First-principles data

| compound | case | theory | remark | ΔE relative to the polar Pca2_1 film [meV per formula unit] |
|---|---|---|---|---|
| ZrO2 + 6.25 at.% Si (cation basis), orthorhombic Pbca, antipolar | clamped to the polar phase's (111) plane at 0% biaxial strain, in its own lowest orientation, one quasi-random Zr30Si2O64 cell | PBEsol | not checked against measurements | 25.5 |
| polar o-phase (Pca21) HfO2 containing uncompensated O vacancies at a site concentration of 1.56% | clamped to the polar phase's (001) plane at -2% biaxial strain, in its own lowest orientation, Hf32O63 cell | r2SCAN+rVV10 | not checked against measurements | -22.5 |
| Y:ZrO2 in the antipolar Pbca phase, 6.25 cation% Y, with compensating V_O on 1.56% of O sites | clamped to the polar phase's (001) plane at 0% biaxial strain, in its own lowest orientation, one quasi-random Zr30Y2O63 cell | r2SCAN | not checked against measurements | -3.2 |
| Hf0.5Zr0.5O2 in the tetragonal P42/nmc structure with Sc replacing 6.25% of the cations, charge-balanced by vacancies on 1.56% of the O sites | clamped to the polar phase's (001) plane at -2% biaxial strain, in its own lowest orientation, one quasi-random Hf15Zr15Sc2O63 cell | r2SCAN+rVV10 | this method missed its lab check | 24.5 |
| antipolar orthorhombic (Pbca) HfO2 with Ce on 6.25% of the cation sites | clamped to the polar phase's (111) plane at +2% biaxial strain, in its own lowest orientation, one quasi-random Hf30Ce2O64 cell | r2SCAN | not checked against measurements | -4.2 |
| polar orthorhombic (Pca21) ZrO2 | clamped to the polar phase's (001) plane at -3% biaxial strain, in its own lowest orientation | r2SCAN | not checked against measurements | -62.1 |
| antipolar orthorhombic (Pbca) ZrO2 with Gd on 6.25% of the cation sites and compensating vacancies on 1.56% of the O sites | clamped to the polar phase's (001) plane at +3% biaxial strain, in its own lowest orientation, one quasi-random Zr30Gd2O63 cell | PBEsol | not checked against measurements | -21.2 |
| Sr:ZrO2 in the antipolar Pbca phase, 3.12 cation% Sr, with compensating V_O on 1.56% of O sites | clamped to the polar phase's (111) plane at +1% biaxial strain, in its own lowest orientation, one quasi-random Zr31SrO63 cell | PBEsol | not checked against measurements | -5.2 |
| La-doped monoclinic Hf0.5Zr0.5O2 (P21/c) with La on 6.25% of cation sites and charge-compensating vacancies on 1.56% of O sites | clamped to the polar phase's (001) plane at +2% biaxial strain, in its own lowest orientation, one quasi-random Hf15Zr15La2O63 cell | LDA | not checked against measurements | -42.0 |
| HfO2 + 6.25 at.% Si (cation basis), orthorhombic Pbca, antipolar | clamped to the polar phase's (111) plane at -2% biaxial strain, in its own lowest orientation, one quasi-random Hf30Si2O64 cell | r2SCAN+rVV10 | not checked against measurements | -1.4 |
| Mg:ZrO2 in the antipolar Pbca phase, 3.12 cation% Mg, with compensating V_O on 1.56% of O sites | clamped to the polar phase's (111) plane at +2% biaxial strain, in its own lowest orientation, one quasi-random Zr31MgO63 cell | r2SCAN+rVV10 | not checked against measurements | 2.9 |
| ZrO2 + 6.25 at.% Ti (cation basis), orthorhombic Pbca, antipolar | clamped to the polar phase's (111) plane at +2% biaxial strain, in its own lowest orientation, one quasi-random Zr30Ti2O64 cell | r2SCAN+rVV10 | not checked against measurements | 11.6 |
| Hf0.5Zr0.5O2 (Pca2₁) doped with Ti at 6.25% of the cation sublattice | clamped to the polar phase's (111) plane at +1% biaxial strain, in its own lowest orientation, one quasi-random Hf15Zr15Ti2O64 cell | r2SCAN | not checked against measurements | 0.0 |
| Sc:ZrO2 in the antipolar Pbca phase, 6.25 cation% Sc, with compensating V_O on 1.56% of O sites | clamped to the polar phase's (001) plane at +3% biaxial strain, in its own lowest orientation, one quasi-random Zr30Sc2O63 cell | r2SCAN | not checked against measurements | -15.0 |
| Ca:HfO2 in the antipolar Pbca phase, 3.12 cation% Ca, with compensating V_O on 1.56% of O sites | clamped to the polar phase's (111) plane at 0% biaxial strain, in its own lowest orientation, one quasi-random Hf31CaO63 cell | r2SCAN+rVV10 | not checked against measurements | -16.8 |
| P21/c-Hf0.5Zr0.5O2 | clamped to the polar phase's (001) plane at -3% biaxial strain, in its own lowest orientation, one quasi-random Hf16Zr16O64 cell | PBEsol | not checked against measurements | -47.7 |
| Y:Hf0.5Zr0.5O2 in the antipolar Pbca phase, 6.25 cation% Y, with compensating V_O on 1.56% of O sites | clamped to the polar phase's (001) plane at +1% biaxial strain, in its own lowest orientation, one quasi-random Hf15Zr15Y2O63 cell | r2SCAN+rVV10 | not checked against measurements | -16.1 |
| polar orthorhombic (Pca21) Hf0.5Zr0.5O2 with Gd on 6.25% of the cation sites and compensating vacancies on 1.56% of the O sites | clamped to the polar phase's (001) plane at +1% biaxial strain, in its own lowest orientation, one quasi-random Hf15Zr15Gd2O63 cell | PBEsol | not checked against measurements | -5.1 |
| polar orthorhombic (Pca21) Hf0.5Zr0.5O2 with Ga on 6.25% of the cation sites and compensating vacancies on 1.56% of the O sites | clamped to the polar phase's (111) plane at -1% biaxial strain, in its own lowest orientation, one quasi-random Hf15Zr15Ga2O63 cell | r2SCAN | not checked against measurements | 0.0 |
| polar orthorhombic (Pca21) ZrO2 with Ge on 6.25% of the cation sites | clamped to the polar phase's (001) plane at -1% biaxial strain, in its own lowest orientation, one quasi-random Zr30Ge2O64 cell | LDA | not checked against measurements | 0.0 |
| t-HfO2 (P42/nmc) | clamped to the polar phase's (001) plane at 0% biaxial strain, in its own lowest orientation | r2SCAN | the same calculation in r2SCAN+rVV10 missed its lab check | 85.9 |
| Mg-doped monoclinic HfO2 (P21/c) with Mg on 3.12% of cation sites and charge-compensating vacancies on 1.56% of O sites | clamped to the polar phase's (001) plane at -1% biaxial strain, in its own lowest orientation, one quasi-random Hf31MgO63 cell | LDA | not checked against measurements | -39.4 |
| tetragonal (P42/nmc) Hf0.5Zr0.5O2 with Ge on 6.25% of the cation sites | clamped to the polar phase's (001) plane at +1% biaxial strain, in its own lowest orientation, one quasi-random Hf15Zr15Ge2O64 cell | r2SCAN+rVV10 | this method missed its lab check; the tetragonal cell is distorted, and is tetragonal only on average | 0.6 |
| antipolar orthorhombic (Pbca) Hf0.5Zr0.5O2 with Al on 6.25% of the cation sites and compensating vacancies on 1.56% of the O sites | clamped to the polar phase's (111) plane at 0% biaxial strain, in its own lowest orientation, one quasi-random Hf15Zr15Al2O63 cell | LDA | not checked against measurements | -2.8 |
| antipolar orthorhombic (Pbca) Hf0.5Zr0.5O2 with Mg on 3.12% of the cation sites and compensating vacancies on 1.56% of the O sites | clamped to the polar phase's (001) plane at -2% biaxial strain, in its own lowest orientation, one quasi-random Zr16Hf15MgO63 cell | HSE06 on r2SCAN+rVV10 geometries | not checked against measurements | -42.4 |
| P42/nmc tetragonal ZrO2 containing 6.25% yttrium and 6.25% niobium on the metal sites | clamped to the polar phase's (001) plane at -2% biaxial strain, in its own lowest orientation, one quasi-random Zr28Y2Nb2O64 cell | r2SCAN+rVV10 | this method missed its lab check | -1.6 |
| tetragonal (P42/nmc) Hf0.5Zr0.5O2 with Si on 6.25% of the cation sites | clamped to the polar phase's (001) plane at -2% biaxial strain, in its own lowest orientation, one quasi-random Hf15Zr15Si2O64 cell | r2SCAN+rVV10 | this method missed its lab check; the tetragonal cell is distorted, and is tetragonal only on average | -46.5 |
| Ca:Hf0.5Zr0.5O2 in the antipolar Pbca phase, 3.12 cation% Ca, with compensating V_O on 1.56% of O sites | clamped to the polar phase's (111) plane at +1% biaxial strain, in its own lowest orientation, one quasi-random Zr16Hf15CaO63 cell | PBEsol | not checked against measurements | -6.9 |
| polar orthorhombic (Pca21) ZrO2 with Ba on 3.12% of the cation sites and compensating vacancies on 1.56% of the O sites | clamped to the polar phase's (111) plane at +3% biaxial strain, in its own lowest orientation, one quasi-random Zr31BaO63 cell | r2SCAN | not checked against measurements | 0.0 |
| polar orthorhombic (Pca21) Hf0.5Zr0.5O2 with Ce on 6.25% of the cation sites | clamped to the polar phase's (111) plane at +2% biaxial strain, in its own lowest orientation, one quasi-random Hf15Zr15Ce2O64 cell | HSE06 on r2SCAN+rVV10 geometries | not checked against measurements | 0.0 |
| polar orthorhombic (Pca21) ZrO2 with Ca on 3.12% of the cation sites and compensating vacancies on 1.56% of the O sites | clamped to the polar phase's (111) plane at +2% biaxial strain, in its own lowest orientation, one quasi-random Zr31CaO63 cell | PBEsol | not checked against measurements | 0.0 |
| ZrO2 + 6.25 at.% Ce (cation basis), orthorhombic Pbca, antipolar | clamped to the polar phase's (001) plane at -1% biaxial strain, in its own lowest orientation, one quasi-random Zr30Ce2O64 cell | PBEsol | not checked against measurements | -11.8 |